clean C54-TiSi$_{2}$(001) slab, N atom (bonded to 2 Si and 2 Ti of the surface) of reacted Co(CO)3(NO) (split into C3CoO3 (on Si and Ti), N (on Si and Ti) and O (on Si and Ti)), adsorbate coverage of 0.64 per nm²; r²SCAN on r²SCAN+rVV10 geometries (remark: the thin slab distorts; the surface is metastable, as it has a lower form; other products may be lower); Bader atomic charge q(N) in the electronic ground state: -2.11 e; Bader atomic charge q(N) in the core-hole final state, hole charge counted: -1.70 e; Bader electron gain ΔN of the adsorbate in response to core ionization (overestimates the transferred charge): 0.61
wurtzite GaN (space group P63mc), Mg on Ga's site next to interstitial Li, charge 0, atom: N with 1 Li at 1.94 Å, 3 Ga at 1.94 to 1.95 Å and 1 Mg at 2.11 Å, 1.9 Å from the defect; r2SCAN meta-GGA; ground-state q$_{Bader}$(N): -1.76 e; shift in the QTAIM atomic charge of N from its value in the defect-free crystal: -0.15 e
β-phase Ga$_{2}$O$_{3}$ (010) facet with a hydroxyl layer of 5.8 terminally bound and 5.8 bridge-bonded OH per nm², N atom (in C4H13N2OSn; bonded to 2 C and Sn) of the adsorbed product of the step O-Sn(NMe2)3* + H2O → O-Sn(NMe2)2(OH)* + HNMe2 (earlier: Sn(NMe2)4 binds at O-H and loses NMe2 as HNMe2), adsorbate coverage of 0.73 per nm²; r²SCAN on r²SCAN+rVV10 geometries (remark: the product may have lower forms); Bader atomic charge q(N) in the electronic ground state: -1.27 e; Bader atomic charge q(N) in the core-hole final state, hole charge counted: -1.18 e; Bader electron gain ΔN of the adsorbate in response to core ionization (overestimates the transferred charge): 0.22
amorphous SiO$_{2}$ surface at a coverage of 4.1 OH per nm², N atom (in a molecule with no bond to the surface; bonded to 2 H and C; accepting an H bond from O, donating 2 H bonds to O) of intact adsorbed tBuNH2, adsorbate coverage of 0.69 per nm²; r²SCAN on r²SCAN+rVV10 geometries (remark: one small patch, and a learned potential made the glass; the surface is metastable, as it has a lower form; at best metastable, as a reacted form is lower); Bader atomic charge q(N) in the electronic ground state: -1.23 e; Bader atomic charge q(N) in the core-hole final state, hole charge counted: -1.25 e; Bader electron gain ΔN of the adsorbate in response to core ionization (overestimates the transferred charge): 0.17
β-Si$_{3}$N$_{4}$ (0001) surface without adsorbates, surface N atom (bonded to 2 Si, and to W of the adsorbate; 0.3 Å below the adsorbate-free surface's top heavy atom; one of 2 alike) beside the adsorbed product of the step WF5* → WF4* + F* (earlier: WF6 dissociates at its bond to F), adsorbate coverage of 0.67 per nm²; r²SCAN on r²SCAN+rVV10 geometries (remark: the surface is metastable, as it has a lower form; the product may have lower forms; less sure, as electrons probably drifted into a level that the hole pulls down); Bader atomic charge q(N) in the core-hole final state, hole charge counted: -1.53 e
clean Ir(111) surface, N atom (in a molecule with no bond to the surface; bonded to H and 2 Si) of intact adsorbed SiMe3(NHSiMe3), adsorbate coverage of 0.98 per nm²; r²SCAN on r²SCAN+rVV10 geometries (remark: at best metastable, as a reacted form is lower); Bader atomic charge q(N) in the electronic ground state: -1.96 e; Bader atomic charge q(N) in the core-hole final state, hole charge counted: -1.57 e; Bader electron gain ΔN of the adsorbate in response to core ionization (overestimates the transferred charge): 0.31
Mo(110)-(2×1) with 0.5 ML of O in threefold hollow sites, N atom (in C9H24N3Zr; bonded to 2 C and Zr, and to 2 Mo of the surface) of reacted Zr(NEtMe)4 (split into C9H24N3Zr (on Mo and O) and C3H8N (on Mo)), adsorbate coverage of 0.55 per nm²; r²SCAN on r²SCAN+rVV10 geometries (remark: other products may be lower); Bader atomic charge q(N) in the electronic ground state: -1.26 e; Bader atomic charge q(N) in the core-hole final state, hole charge counted: -1.20 e; Bader electron gain ΔN of the adsorbate in response to core ionization (overestimates the transferred charge): 0.55
bare cubic TaN(100), distorted, surface N atom (bonded to 5 Ta, and to Ru of the adsorbate; 0.8 Å below the adsorbate-free surface's top heavy atom) beside intact adsorbed RuO4, coverage 0.65 per nm²; r²SCAN on r²SCAN+rVV10 geometries (remark: the thin slab distorts; the surface is metastable, as it has a lower form; partly dissociated, with a bond stretched by over 18%; may be in another magnetic state; a bond of the surface opens); Bader atomic charge q(N) in the electronic ground state: -1.65 e; Bader atomic charge q(N) in the core-hole final state, hole charge counted: -1.40 e